| Crystal | Case | Theory | Remark | Result |
|---|---|---|---|---|
| adsorbate-free rutile-type TiO2(110) | ordered monolayer of the phosphonic acid C4H11O3P (R-PO(OH)2 → RPO3H* + H*, R = butyl, H* on a surface anion), 3.49 molecules per nm², 2 per cell | rev-vdW-DF2 | sensitive to the slab's thickness; protons moved, so the layer isn't quite the equation's product | number of gauche bonds in the tails 0 per cell; mean number of bonds to the surface 1.5 per molecule; mean bond length from the molecule's O to the surface's Ti 2.08 Å |
| bare wurtzite ZnO(10-10) | ordered monolayer of the sulfonic acid C10H5F17O3S (R-SO3H → RSO3* + H*, R = 1H,1H,2H,2H-perfluorodecyl, H* on a surface anion), 1.99 molecules per nm², 1 per cell | rev-vdW-DF2 | - | number of gauche bonds in the tails 0 per cell; mean number of bonds to the surface 2 per molecule; mean bond length from the molecule's O to the surface's Zn 2.00 Å |
| bare (10-10)-oriented AlN surface | ordered monolayer of the amine C10H6F17N (R-NH2 → RNH2*, R = 1H,1H,2H,2H-perfluorodecyl), 2.16 molecules per nm², 1 per cell | rev-vdW-DF2 | protons moved, so the layer isn't quite the equation's product | number of gauche bonds in the tails 1 per cell; mean number of bonds to the surface 2 per molecule; bond length from the molecule's N to the surface's Al 1.86 Å; bond length from the molecule's F to the surface's Al 2.06 Å |
| bare tetragonal SrTiO3(001), SrO-ended | ordered monolayer of the carboxylic acid C11H5F17O2 (R-COOH → RCOO* + H*, R = 1H,1H,2H,2H-perfluorodecyl, H* on a surface anion), 3.3 molecules per nm², 1 per cell | rev-vdW-DF2 | - | number of gauche bonds in the tails 0 per cell; mean number of bonds to the surface 4 per molecule; mean bond length from the molecule's O to the surface's Sr 2.68 Å |
| unmodified iridium (111) | ordered monolayer of the carboxylic acid C13H26O2 (R-COOH → RCOO* + ½ H2, R = dodecyl), 5.24 molecules per nm², 1 per cell | rev-vdW-DF2 | - | number of gauche bonds in the tails 0 per cell; mean number of bonds to the surface 2 per molecule; mean bond length from the molecule's O to the surface's Ir 2.12 Å |